Computed values

Sc2Ta2Al3GaSi4 [C2], -3% biaxial strain in the (001) plane, other dimensions held; PBEsol; electronic density of states near the Fermi level (within about 0.4 eV): 0.640 states/eV per atom
RuMo3Si8 [Cmmm], +2% uniaxial strain along [010]; r2SCAN; electronic density of states near the Fermi level (within about 0.4 eV): 0.324 states/eV per atom
NbVO4 [Cmmm], +1.5% biaxial strain in the (001) plane; PBEsol (remark: not the ground state; doubtful); electronic density of states near the Fermi level (within about 0.4 eV): 0.675 states/eV per atom
E-phase TiNiSi, at 6 GPa; SCAN; electronic density of states near the Fermi level (within about 0.4 eV): 0.459 states/eV per atom
zirconium diphosphide [Pnma], +3% uniaxial strain along [010], other dimensions held; RPBE; electronic density of states near the Fermi level (within about 0.4 eV): 0.173 states/eV per atom
MgCo6Si4Ge2 [P3m1], -2% biaxial strain in the (0001) plane; r2SCAN; electronic density of states near the Fermi level (within about 0.4 eV): 0.445 states/eV per atom; strain energy: 12.81 meV atom⁻¹; mean in-plane stress σ∥ (positive = tensile): -8.711 GPa
SrEu [Cmmm]; PBEsol+U; electronic density of states near the Fermi level (within about 0.4 eV): 1.132 states/eV per atom; largest atomic spin magnetic moment: 6.842 μ_B
Au3Ag4In5 [Cm], -1.5% biaxial strain in the (010) plane; optB88-vdW; electronic density of states near the Fermi level (within about 0.4 eV): 0.310 states/eV per atom; mean in-plane stress σ∥ (positive = tensile): -1.722 GPa
MgMn4O8 [R-3m], no spin; r2SCAN (remark: doubtful); electronic density of states near the Fermi level (within about 0.4 eV): 1.202 states/eV per atom
NbSTe [F-43m]; r2SCAN; electronic density of states near the Fermi level (within about 0.4 eV): 0.661 states/eV per atom
W3VSe8 [P3m1]; r2SCAN; electronic density of states near the Fermi level (within about 0.4 eV): 0.126 states/eV per atom; spin polarization near the Fermi level: -23.80 %; largest atomic spin magnetic moment: 0.990 μ_B
Sr3HfNb2O9 [Cmmm], at 2 GPa; WC; electronic density of states near the Fermi level (within about 0.4 eV): 0.176 states/eV per atom